DFT results

- Te4Y3 (space group R-3m, No. 166), spin-orbit: if heavy: the Boltzmann equation for a metal (r2SCAN, scaled by Ziman's formula, with PBEsol's spin-orbit correction) r2SCAN Ziman electron-phonon resistivity at 77 K, SOC-corrected where applicable 26.04 μΩ-cm
- Al4Cu9Sr (space group I4/mcm, No. 140): r²SCAN ρ 6.32 g/cc, formation energy with respect to competing phases -9 meV/atom, cohesive energy 3.91 eV/atom, density of states at the Fermi energy 0.41 per eV per atom
- MoS3 (space group Ama2): r2SCAN+rVV10 atomic volume 28 Å³/atom
- BNb2 (space group Cmcm, No. 63), spin-orbit: if heavy: r²SCAN logarithmic average phonon frequency ω_log in r2SCAN, including any spin-orbit correction 23.7 meV, clean-limit λL (r2SCAN, SOC-corrected where applicable) 42 nm, clean-limit coherence length (r2SCAN, with any SOC correction) 793 nm, electron–phonon coupling constant times mean square phonon energy (r2SCAN, including any spin–orbit correction) 385 meV²
- BaGeSi (space group I41md): r²SCAN bulk modulus B0 46 GPa
- GaP2RbSi7 (space group P21/m, No. 11): HSE06 heat of formation -0.2 eV/atom
- Hf2N3Ta (space group P63/mmc, No. 194): r²SCAN shear modulus G 178 GPa, modulus of elasticity 448 GPa
- FeTeZr (space group F-43m, No. 216): r2SCAN+rVV10 net magnetization 0.0 μ_B/atom
- Nb2V2O5 (space group C2/m): r2SCAN+U atomic volume 11 Å³/atom
- GeInPSi (space group Pmc21, No. 26): r2SCAN+rVV10 atomic volume 23 Å³/atom
- Sr3Nb4O9 (space group C2/m): PBEsol atomic volume 15 Å³/atom
- BaGeHfO5 (space group C2/c, No. 15): r²SCAN ρ 6.54 g/cc, cohesive energy 6.29 eV/atom
- YThB5 (space group P21/c): r²SCAN direction-averaged CLTE at room temperature (full QHA with r2SCAN) 6.0 ppm/°C, r²SCAN fraction of the positive part of CTE(300 K) compensated by modes with γi < 0 0.00 %, mean thermal pressure coefficient over 300–1000 K (r2SCAN) 3.08 MPa/K
- F6Hg3O2Sb (space group R-3m, No. 166): r2SCAN+rVV10 heat of formation -1.6 eV/atom
- Al2CV2 (space group R-3m, No. 166): r²SCAN ρ 4.36 g/cc, formation energy with respect to competing phases 42 meV/atom, cohesive energy 5.29 eV/atom, density of states at the Fermi energy 0.47 per eV per atom
- CdCu2S4Ti (space group Pc, No. 7): HISS band gap calculated with HISS 2.42 eV, calculated excess of the smallest direct bandgap over the fundamental bandgap at the HISS level 0.13 eV